crystal	space group	system	functional	result
hafnium germanide (Hf2Ge)	I4/mcm, No. 140	zirconium-for-hafnium substitution, x_Zr = 6.25%	GGA-PBEsol	density of electronic states g(E) within roughly 0.4 eV on either side of the Fermi level 0.439 states/eV per atom
hafnium tantalum molybdenum carbide (HfTa2Mo2C5)	C2/m, No. 12	-	r²SCAN+SOC	density of electronic states g(E) within roughly 0.4 eV on either side of the Fermi level 0.307 states/eV per atom
Hf2NP	R-3m, No. 166	neutral interstitial hafnium, 28-site supercell	GGA-PBE	density of electronic states g(E) within roughly 0.4 eV on either side of the Fermi level 0.386 states/eV per atom
Ti2CuAl intermetallic	Cmmm, No. 65	-	optB88-vdW	density of electronic states g(E) within roughly 0.4 eV on either side of the Fermi level 0.982 states/eV per atom
CrMo3C2N2	P-6m2, No. 187	neutral antisite nitrogen on the carbon sublattice, 32-site supercell	GGA-PBE	density of electronic states g(E) within roughly 0.4 eV on either side of the Fermi level 0.419 states/eV per atom
ordered Zr0.5Ti0.5GeSi	C2, No. 5	-	LAK	density of electronic states g(E) within roughly 0.4 eV on either side of the Fermi level 0.321 states/eV per atom
Ge2PbC3	P3m1, No. 156	phosphorus-for-lead substitution, substituted fraction x = 1/4	optB86b-vdW	density of electronic states g(E) within roughly 0.4 eV on either side of the Fermi level 0.205 states/eV per atom
titanium silicide (TiSi2)	C2/c, No. 15	aluminum-for-silicon substitution (12-fold site), substituted fraction x = 1/20	GGA-PBE	density of electronic states g(E) within roughly 0.4 eV on either side of the Fermi level 0.270 states/eV per atom
GaB2As3	P3m1	Si substituting for Ga (site 2 of 2), 25% Si	r²SCAN	density of electronic states g(E) within roughly 0.4 eV on either side of the Fermi level 0.168 states/eV per atom
Mo3Re intermetallic	P4/mmm, No. 123	-	SCAN	density of electronic states g(E) within roughly 0.4 eV on either side of the Fermi level 0.734 states/eV per atom
tungsten rhenium oxide (WReO6)	P4/mmm, No. 123	tantalum-for-tungsten substitution, substituted fraction x = 1/4	GGA-PBE	density of electronic states g(E) within roughly 0.4 eV on either side of the Fermi level 0.147 states/eV per atom
NiZnAl4 intermetallic	I422, No. 97	manganese-for-nickel substitution, substituted fraction x = 1/4	GGA-PBEsol	density of electronic states g(E) within roughly 0.4 eV on either side of the Fermi level 0.433 states/eV per atom; electron spin polarization in an energy window around EF -5.89 %; total spin magnetic moment of the cell 0.751 μB; maximum spin magnetic moment on a single atom 0.736 μB
Ga2CO	P3m1, No. 156	neutral interstitial gallium, 36-site supercell	LDA	density of electronic states g(E) within roughly 0.4 eV on either side of the Fermi level 0.071 states/eV per atom
IrCoCuAl3 intermetallic	P4mm, No. 99	-	GGA-PBEsol	density of electronic states g(E) within roughly 0.4 eV on either side of the Fermi level 0.295 states/eV per atom; electron spin polarization in an energy window around EF 1.61 %; maximum spin magnetic moment on a single atom 0.379 μB
tin silicide (Sn5Si9)	Cm, No. 8	-	r²SCAN	density of electronic states g(E) within roughly 0.4 eV on either side of the Fermi level 0.047 states/eV per atom
WVS4	P-6m2	Cl substituting for S (next to 3 V), 1 in 16	PBE+D3(BJ)	density of electronic states g(E) within roughly 0.4 eV on either side of the Fermi level 0.323 states/eV per atom
Fe2Pt3PdNi2 intermetallic	Cmmm, No. 65	-	GGA-PBE	density of electronic states g(E) within roughly 0.4 eV on either side of the Fermi level 0.923 states/eV per atom; electron spin polarization in an energy window around EF -49.15 %; maximum spin magnetic moment on a single atom 3.221 μB
In2SbBi	P4mm	-	GGA-PBE	density of electronic states g(E) within roughly 0.4 eV on either side of the Fermi level 0.319 states/eV per atom
ordered NbWS1.5Se2.5	P3m1, No. 156	neutral vacant niobium site (next to 6 Se), 36-site supercell	rev-vdW-DF2	density of electronic states g(E) within roughly 0.4 eV on either side of the Fermi level 0.347 states/eV per atom
zirconium titanium nitride (ZrTi2N3)	P-3m1, No. 164	neutral vacant nitrogen site (next to 6 Ti), 24-site supercell	GGA-PBEsol	density of electronic states g(E) within roughly 0.4 eV on either side of the Fermi level 0.418 states/eV per atom
antiperovskite Ti3AlC	-	-	GGA-PBEsol	density of electronic states g(E) within roughly 0.4 eV on either side of the Fermi level 0.641 states/eV per atom
SnSi2Ge3	P3m1, No. 156	-	GGA-PBE	density of electronic states g(E) within roughly 0.4 eV on either side of the Fermi level 0.085 states/eV per atom
TaMoSSe3	P3m1	P substituting for Se (site 2 of 3), 16.7% P	r²SCAN+D3(BJ)	density of electronic states g(E) within roughly 0.4 eV on either side of the Fermi level 0.350 states/eV per atom
CsCl-type LiHg	Pm-3m	neutral H interstitial, 32-atom cell	r²SCAN	density of electronic states g(E) within roughly 0.4 eV on either side of the Fermi level 0.287 states/eV per atom